r2SCAN+rVV10 gives a gain peak (mostly the antisymmetric C-H stretch of CH3 bonded to C) in the infrared difference spectrum (after less before, reacting groups only, field normal to the surface, 20 cm-1 line width) of the step Si-H* + Hf(NEtMe)4 → Si-NEtMe* + HfH(NEtMe)3 on Si(100)-(2×1), with one H on each dimer atom (1.2 nm² cell) (remark: not checked against measurements; the product may have lower forms) an integrated absorption intensity A gained per cell, as for one IR line of equal height of 11 km/mol.

r2SCAN meta-GGA predicts that P on O's site in α-quartz SiO2 [P3221] (charge +1, C1 symmetry, atom: the defect's P, with 2 Si as neighbours) (remark: the ground state's spin is unsure) has a highest single-atom vibrational wavenumber with all other atoms frozen of 430 1/cm, an Einstein wavenumber along the intermediate principal axis (all other atoms fixed) of 283 1/cm and a lowest principal Einstein frequency of the atom with the rest of the lattice held fixed of 142 1/cm.

r2SCAN on HSE06 geometries predicts that a pair made of a Ge dopant on a Ga site and a Mn dopant on a Ga site (Ge_{Ga}–Mn_{Ga}) in GaN (charge +1, spin 2, about C1 symmetry, nucleus: Ge with 4 N at 1.85 to 1.89 Å, part of the defect, 3.24 Å from the atom with the most spin) (remark: the isotropic part lacks core polarization) has an isotropic ⁷³Ge hyperfine constant of -2.45 MHz and a ⁷³Ge dipolar hyperfine constant T (A∥ = a_iso + 2T) of -0.11 MHz.

LC-ωPBE-D3(BJ)/SMD//B3LYP-D4 with no outer waters gives the aqueous conversion of [Hf(C6H4NO2)(OH)(H2O)5]²⁺ (dodecahedral, singlet, ligand bound by 1 carboxyl O and 1 ring N) to [Hf(C6H5NO2)(OH)2(H2O)3]²⁺ (octahedral, singlet, ligand bound by 1 carboxyl O, protonated at ring N) (balanced by liquid water; ligand, in any protonation state: picolinate) (remark: not checked against measurements) a standard Gibbs free energy change at 25 °C of -3.9 kJ mol⁻¹.

DFT (PBEsol) gives the band of the Hf-O stretch of OH bonded to Hf (mixed with the bend of OH bonded to Hf; 2 modes per cell) at the reacting site before the step O-H* + MoO2Cl2 → O-MoO2Cl* + HCl on HfO₂ (amorphous, surface OH: 6.7 nm⁻²) (1.2 nm² cell) (remark: not checked against measurements; one small patch, and a learned potential made the glass) a surface-normal component of the infrared intensity per cell of 59 km/mol.

HSE06 on r2SCAN geometries predicts that an O atom (bonded to 1 Ga and 2 Zn; 2.69 Å from the defect) at an O vacancy holding one H (charge -1; as H on metal; the missing O was bonded to 2 Ga and 1 Zn; nearest metals Ga at 1.5 Å, Ga at 1.7 Å, Zn at 2.1 Å, Zn at 3.2 Å and Zn at 3.4 Å) in amorphous phase of In-Ga-Zn-O with 1:1:2 cation stoichiometry (remark: such values missed their lab check; a learned potential made the glass; metals trap two of the electrons, and in HSE06 such forms are almost never as stable as charge +1) has a C_Q(¹⁷O) of 3.84 MHz.

RPBE on r2SCAN geometries predicts that an Ir dopant on a N site (Ir_{N}) in hexagonal NNb [#187] (remark: not checked against measurements) has a solution energy of Ir relative to bulk Ir and N₂ of 8.52 eV.

HSE06 hybrid DFT predicts that Y on Ge's site in α-quartz GeO2 [P3121] (charge +2, spin 3/2, about C1 symmetry, nucleus: O with 2 Ge at 1.75 to 1.76 Å, 5.41 Å from the atom with the most spin) (remark: a lower, rearranged state exists; a state with opposed spins is lower; the ground state is unsure) has a principal component of A(¹⁷O) with the smallest absolute value of -3.29 MHz, a ¹⁷O principal hyperfine coupling constant (middle by magnitude) of -3.36 MHz, a largest-magnitude principal value of the ¹⁷O hyperfine tensor of -7.75 MHz and a core spin-polarisation contribution to A_iso(¹⁷O) of 1.05 MHz.

binary-encounter-Bethe (BEB) theory on G0W0 levels//ωB97X-D3(BJ) predicts that gaseous SI (name: sulfur monoiodide) (remark: not checked against measurements) has a Maxwellian electron-impact ionization rate coefficient at T_e = 2 eV of 4.8e-16 m³/s, a Maxwellian electron-impact ionization rate coefficient at T_e = 3 eV of 3.4e-15 m³/s, a Maxwellian electron-impact ionization rate coefficient at T_e = 5 eV of 1.9e-14 m³/s and a Maxwellian electron-impact ionization rate coefficient at T_e = 10 eV of 8.3e-14 m³/s.

DD-PBE0 on HSE06 geometries predicts that Al on Si's site next to Mg on Si's site in β-Si3N4 [P63/m] (charge 0, spin 1/2, about C1 symmetry, nucleus: N with 3 Si at 1.72 to 1.73 Å, 2.74 Å from the atom with the most spin) has an isotropic hyperfine parameter A_iso of ¹⁴N of 1.42 MHz, a ¹⁴N anisotropic hyperfine constant b (A∥ = a + 2b) of 2.24 MHz, a ¹⁴N NQCC of -2.17 MHz and a spin density integrated over the atom's Voronoi cell of 0.037 electrons.

r2SCAN on r2SCAN+rVV10 geometries predicts that the reaction Ga-O + NH3 → Ga-NH2 + H-O of one molecule with one Ga-O bond in InGaZnO₄ (amorphous) (mean over 3 typical bonds) (remark: the same calculation in r2SCAN+rVV10 missed its lab check on reaction energies; a learned potential made the glass; the search is unsure in glasses with a metal; at some sites the attacked bond doesn't fully break; at some sites it includes a lasting rearrangement of the glass) has a Δ_rE relative to the infinitely separated molecule and glass, negative if exoergic of 2.11 eV.

r2SCAN+rVV10 predicts that vanadium on Mo's site beside O on Te's site in free-standing monolayer 2H-MoTe2 (remark: a lower bound, as the guest's own compounds aren't counted; not checked against measurements) has a formation energy E_f (q = 0, Mo-rich, μ_V from bcc V, μ_O from O₂ gas) of -2.40 eV and a formation energy E_f (q = 0, Te-rich, μ_V from bcc V, μ_O from O₂ gas) of -2.73 eV.

binary-encounter-Bethe (BEB) theory on Hartree-Fock orbitals with an ωB97M-V threshold predicts that gaseous Nb(O)HEt2 (name: diethylhydridooxoniobium) (remark: not checked against measurements) has a 10 eV total electron ionisation (EI) cross-section of 0.184 Å², a 12 eV total electron ionisation (EI) cross-section of 0.762 Å², a 15 eV total electron ionisation (EI) cross-section of 2.24 Å², a 20 eV total electron ionisation (EI) cross-section of 5.92 Å², a 30 eV total electron ionisation (EI) cross-section of 11.4 Å² and a 50 eV total electron ionisation (EI) cross-section of 15.9 Å².

PBE0-D3(BJ)/SMD//B3LYP-D4 with no outer waters predicts that the aqueous conversion of [Sr(NO3)(OH)(H2O)6] (distorted dodecahedral, singlet, ligand bound by 1 O) to [Sr(NO3)(OH)(H2O)4] (capped octahedral, singlet, ligand bound by 2 O) (balanced by liquid water; ligand, in any protonation state: nitrate) (remark: not checked against measurements) has a standard Gibbs free energy change at 25 °C of -11.3 kJ mol⁻¹.

ωB97M-V/SMD//B3LYP-D4 predicts that NH₃-mediated Si–N bond cleavage in the Si(NHSiH₃)₃-NH₂ cluster model of SiN_x in water (3 further explicit waters, etchant at 1 mol/L, associative path) (remark: this method missed its lab check; ωB97M-V's Si-N barriers are far below those from measured etch rates) has a gas-phase electronic energy term in the Gibbs free energy barrier ΔG‡ at 25 °C of 21.6 kJ mol⁻¹, a continuum solvation component of the Gibbs free energy barrier at 25 °C of -26.2 kJ mol⁻¹, a zero-point vibrational energy (ZPVE) contribution to the Gibbs energy of activation at 25 °C of 11.9 kJ mol⁻¹, a ΔH‡_thermal (25 °C, excl. ZPE) of -8.9 kJ mol⁻¹ and an entropy term (-TΔS) of the free energy barrier at 25 °C of 74.6 kJ mol⁻¹.

ωB97M-V/SMD//B3LYP-D4 gives the third transition state in the aqueous oxidation of the Ge-Si bond of Ge(SiH3)2(OH)-SiH3 (a cluster model of SiGe) by H2O2 with HF (3 further explicit waters, etchant at 1 mol/L, its parts already together, multistep oxidation; at this point: Ge-O forms, O-O breaks and 3 H transfers) a central Ge atomic charge (IAO) of 0.00 e, a charge of the departing Si atom in the intrinsic atomic orbital basis of 1.09 e and a WBI of the forming Ge–O bond of 0.18.

optB86b-vdW predicts that AbbA–CaaC–AbbA–BccB-stacked 4L GaS (sites lettered from the bottom, anions in capitals) (remark: not checked against measurements) has a calculated E_g of 1.78 eV.

HSE06 hybrid DFT predicts that a pair made of a Si dopant on a Zr site and a Sr dopant on a Zr site (Si_{Zr}–Sr_{Zr}) in baddeleyite (O₂Zr) (charge -1, spin 1/2, about C1 symmetry, nucleus: O with 3 Zr at 2.03 to 2.14 Å, 2.68 Å from the atom with the most spin) (remark: this charge is never the stable one) has a net p-electron spin within the atom's projector augmented-wave sphere of 0.026 electrons.

optB88-vdW//rev-vdW-DF2 predicts that the reaction Si2H6* → 2 SiH3* on Ru(10-15) precovered with 2.4 Me-amd per nm² (1.69 nm² cell, Me-amd: N,N'-dimethylacetamidinate) (remark: the same calculation in rev-vdW-DF2 missed its lab check on clean surfaces' barriers; an adsorbate has partly split; an adsorbed state may be short-lived; it may split as it lands; the barrier may be far too high, as the path may not begin at the reactant's lowest pose; only an estimate, as no saddle converged) has an activation energy from the adsorbed reactant of 0.57 eV.

r2SCAN+rVV10 predicts that antipolar orthorhombic (Pbca) ZrO2 with Be on 3.12% of the cation sites and compensating vacancies on 1.56% of the O sites (clamped to the polar phase's (111) plane at 0% biaxial strain, in its own lowest orientation, one quasi-random Zr31BeO63 cell) has an effective coordination number of beryllium of 3.0, a mean bond distance of Be to its bonded neighbours of 1.571 Å, an effective coordination number of zirconium of 6.7, a mean bond distance of Zr to its bonded neighbours of 2.149 Å, an effective coordination number of oxygen of 3.3 and a mean bond distance of O to its bonded neighbours of 2.118 Å.

r2SCAN meta-GGA gives MgZnO₂ in space group Pmc2₁ doped to 2.6×10²¹ cm⁻³ with Sb on the Zn sublattice (12.5% of sites) (ordered alloy, periodic array of neutral dopants, at the undoped r2SCAN lattice, site symmetry m, no spin-orbit coupling) (remark: not checked against measurements; the host is distorted throughout the cell; another form is close in energy, and other methods may prefer it) a mean energy of the minority-spin Sb p level in the conduction band (above the valence band edge) of 4.76 eV, a bottom of the minority-spin Sb p level in the conduction band (above the valence band edge) of 3.77 eV, a top of the minority-spin Sb p level in the conduction band (above the valence band edge) of 6.33 eV, a filling of the minority-spin Sb p level in the conduction band of 0.0 % and a share on Sb of the minority-spin Sb p level in the conduction band of 41 %.

BEEF-vdW on rev-vdW-DF2 geometries gives an ordered monolayer of the silanetriol C7H10O3Si (O-H* + R-Si(OH)3 → O-Si(OH)2R* + H2O, R = benzyl) on 4H-SiC (0001) bearing a single OH on each uppermost Si atom (4.07 molecules per nm², 2 per cell) (remark: this kind of calculation missed its lab check; on the hexagonally stacked one of this polytype's two terraces; such changes were mostly too negative; the silanes aren't cross-linked; the uncoated slab has two close forms, which differ in work function) a Φ_coated − Φ_uncoated (step in E_vac at zero band bending) of 1.05 eV.

r2SCAN on r2SCAN+rVV10 geometries gives an S atom (in OS; bonded to O, and to O and Ir of the surface) of reacted SOCl2 (split into ClOS (on Ir and O) and Cl (on Ir)) on Ir(111)-(2×2) with 0.25 ML of O in fcc sites (coverage 0.98 per nm²) (remark: other products may be lower) a Bader effective charge of sulfur in the ground state of 2.19 e, a QTAIM charge of S in the presence of the core hole, including the hole's charge of 1.58 e and an increase in the adsorbate's Bader electron population with the core hole (an overestimate of the charge transfer) of 1.34.

HSE06 ΔSCF gives an O atom (bonded to 1 Si at 1.62 Å and 1 Al at 1.70 Å with an angle of 136°; bonded to the added Al; at the Si/SiO2 interface at the channel's upper face) at a Si dangling bond (backed by two Si and one O) with Al in place of the Si (charge 0; 0.7 Å into the Si from the Si/SiO2 interface at the channel's upper face) in a stack of (001) silicon with HfO₂ over an interlayer of SiO₂ (remark: atoms' shifts narrowly missed their lab check; one small model of the interface) an O 1s binding energy shift with respect to the same atom without the defect of -0.63 eV.